Formula	System	Theory	Remark	Base-10 logarithm of the per-site net rate in s⁻¹ at 150 °C, assuming no competing reactions	Base-10 logarithm of the per-site net rate in s⁻¹ at 250 °C, assuming no competing reactions	Base-10 logarithm of the per-site net rate in s⁻¹ at 350 °C, assuming no competing reactions	Base-10 logarithm of the per-site net rate in s⁻¹ at 450 °C, assuming no competing reactions
amorphous SiO$_2$ film surface with an areal OH density of 4.1/nm²	reaction C2H5O* + H* → EtOH at a full inhibitor layer of ethanol (bound by EtOH + OH* → C2H5O* + H2O; 3.4 per nm²), 1.45 nm² surface unit cell	transition-state theory on r2SCAN+rVV10	this method missed its lab check on layers' densities and losses; a lower path may exist; one patch of a glass that a learned potential made; the adsorbed product is no minimum; the loss may only thin the layer; the products lie above the transition state; the slab has a lower form	-8.2	-3.4	-0.4	1.6